Computed values

WC run on Hf-W-Zn compound HfWZn₄ (F4̄3m, no. 216), neutral missing W atom, 24-atom cell (remark: doubtful: the average over energy may be far from the value at the Fermi level itself, and can even change the other way) finished: density of states within about 0.4 eV of the Fermi energy = 0.566 states/eV per atom
PBEsol run on LiIrBi2O6 (R3), Sn substituting for Bi (site 1 of 2), 1 in 8 finished: density of states within about 0.4 eV of the Fermi energy = 0.432 states/eV per atom
r²SCAN+D3(BJ) run on Zr4NbCN4 (R3m) finished: density of states within about 0.4 eV of the Fermi energy = 0.340 states/eV per atom
HSE06+D3(BJ) run on TaS2 (R-3m), Te substituting for S (site 2 of 2), 1 in 16 finished: density of states within about 0.4 eV of the Fermi energy = 0.358 states/eV per atom